Computed values

With revPBE+D3(BJ), we obtain for a (001)-oriented surface of rock-salt GaN (film 8.5 angstroms in thickness) a VBM depth below vacuum of 4.6 eV. As measured, GaN (P63mc) has an ionisation energy of 7.5 eV (p-type; sum of electron affinity and band gap).
Calculations on an ultrathin sheet of beta-MgCl₂ (2-layer stack) with rVV10 yield a VBM depth below vacuum of 8.2 eV.
With GGA-PBEsol, we obtain for a (11-20) film of CaAl2Si2 (about 8 Å thick) a VBM depth below vacuum of 3.9 eV.
Calculations on an ultrathin sheet of Sb₂S₃ (P3̄m1) (2-layer stack) with PBE+D3(BJ) yield a VBM depth below vacuum of 5.6 eV.
Calculations on the (010) surface of CdZn2SSe2 (Cm) (8.1 Å film) with DFT-LDA yield a VBM depth below vacuum of 6.0 eV.
With GGA-PBE, we obtain for a (112̄0)-oriented surface of wurtzite BN (film 6.4 angstroms in thickness) a VBM depth below vacuum of 6.5 eV.
Calculations on a (010)-oriented surface of monoclinic NbYO₄ (film 10.9 angstroms in thickness) with r²SCAN+D3(BJ)-ATM yield a VBM depth below vacuum of 7.4 eV.
Calculations on the (11-20) surface of Ga3NAs2 (P3m1) (5.6 Å film) with DFT-LDA yield a VBM depth below vacuum of 5.3 eV.
Calculations on a (112̄0)-oriented surface of CdS (P6₃/mmc) (film 11.5 angstroms in thickness) with GGA-PBE yield a VBM depth below vacuum of 6.2 eV. In the lab, CdS (P63mc) shows an ionisation energy of 7.21 eV.
With GGA-PBE, we obtain for a (112̄0)-oriented surface of ordered GaP₀.₅As₀.₅ (P3m1) (film 5.9 angstroms in thickness) a VBM depth below vacuum of 5.4 eV.
Calculations on the (11-20) surface of CdHgTe2 (P3m1) (9.1 Å film) with optB88-vdW yield a VBM depth below vacuum of 5.3 eV.
With revTPSS, we obtain for a (110)-oriented surface of ferroelectric NaNO₂ (film 12.1 angstroms in thickness) a VBM depth below vacuum of 5.8 eV.
Calculations on a (010)-oriented surface of Rh2O3(II)-type Al₂O₃ (film 7.2 angstroms in thickness) with optB88-vdW yield a VBM depth below vacuum of 6.7 eV.
With DFT-LDA, we obtain for a (112̄0)-oriented surface of ordered Ge₀.₂₅Si₀.₇₅ (P3m1) (H-terminated 7.7 Å slab) a VBM depth below vacuum of 4.9 eV.
With DFT-LDA, we obtain for a (112̄0)-oriented surface of rhombohedral Al₄C₃ (film 8.3 angstroms in thickness) a VBM depth below vacuum of 5.0 eV.
Calculations on an ultrathin sheet of Mo₃Te₅Se with GGA-PBEsol (remark: doubtful) yield a VBM depth below vacuum of 4.9 eV.